| Compound | Case | Theory | Remark | Thermochemical onset at 0 K [eV] |
|---|---|---|---|---|
| the gas-phase ion-pair formation e⁻ + Y(MeCp) → Y⁺ + MeCp⁻ + e⁻ | - | B2GP-PLYP-D3(BJ)//ωB97X-D3(BJ) | not checked against measurements; a ground state's spin is unsure | 8.62 |
| gas-phase dissociative electron attachment e⁻ + InMe(OSiMe3) → In(OSiMe3) + CH3⁻ | - | ωB97M-V//ωB97X-D3(BJ) | not checked against measurements | 0.52 |
| dissociative electron attachment to gas-phase ClNO yielding NCl⁻ + O | - | ωB97M-V//ωB97X-D3(BJ) | not checked against measurements | 4.59 |
| the gas-phase dissociative ionization e⁻ + HfCp2Cl → HfCpCl⁺ + Cp + 2 e⁻ | - | PBE0-D3(BJ)//ωB97X-D3(BJ) | not checked against measurements | 10.96 |
| electron-impact ion-pair formation from gas-phase Ni(CO)2(PF3) producing Ni(CO)(PF3)⁻ and CO⁺ | - | PBE0-D3(BJ)//ωB97X-D3(BJ) | not checked against measurements; the double hybrid and the other functionals disagree | 14.78 |
| dissociative electron attachment to gas-phase GeOF yielding GeF⁻ + O | - | r²SCAN-D4//ωB97X-D3(BJ) | not checked against measurements | 3.15 |
| the gas-phase dissociative ionization e⁻ + TiMeF → TiF + CH3⁺ + 2 e⁻ | - | r²SCAN-D4//ωB97X-D3(BJ) | not checked against measurements | 12.76 |
| gas-phase dissociative ionization e⁻ + Al(C5Me5)Me → AlMe⁺ + C5Me5 + 2 e⁻ | - | B2GP-PLYP-D3(BJ)//ωB97X-D3(BJ) | not checked against measurements | 9.60 |
| electron-induced dipolar dissociation of gaseous VO(NH2)2 into VO(NH2)⁺ and NH2⁻ | - | CCSD(T)//ωB97X-D3(BJ) | not checked against measurements; some of this molecule's thresholds have a large triples correction | 10.86 |
| gas-phase dissociative electron attachment e⁻ + Ge(OH)(dmamp) → Ge(dmamp)⁻ (rearranged) + OH | dmamp: 1-dimethylamino-2-methyl-2-propoxo | B2GP-PLYP-D3(BJ)//ωB97X-D3(BJ) | not checked against measurements | 4.39 |
| the gas-phase dissociative ionization e⁻ + Zr(OtBu) → Zr⁺ + OtBu + 2 e⁻ | - | r²SCAN-D4//ωB97X-D3(BJ) | not checked against measurements; an atom's spin-orbit lowering may be too small | 11.21 |
| gas-phase dissociative electron attachment e⁻ + Si(iPr)F3 → Si(iPr)F2⁻ + F | - | r²SCAN-D4//ωB97X-D3(BJ) | not checked against measurements | 5.38 |
| capture of a free electron by vapor-phase SiOF(OH) with dissociation to SiOF⁻ + OH | - | CCSD(T)//ωB97X-D3(BJ) | not checked against measurements | 2.41 |
| dissociative electron attachment to gas-phase FCN yielding CF⁻ + N | parent molecule: cyanogen fluoride | r²SCAN-D4//ωB97X-D3(BJ) | not checked against measurements | 6.43 |
| gas-phase dissociative electron attachment e⁻ + BHEt → BEt + H⁻ | - | ωB97M-V//ωB97X-D3(BJ) | not checked against measurements | 2.35 |
| gas-phase dissociative ionization e⁻ + SnHMe3 → SnMe3⁺ + H + 2 e⁻ | - | CCSD(T)//ωB97X-D3(BJ) | not checked against measurements | 9.63 |